Simulation summary

formula & space group & method & net magnetic moment [μB per atom] \\
\hline
indium tin chromium fluoride (InSnCrF6) & P3 & DD-RSH-CAM & 0.3 \\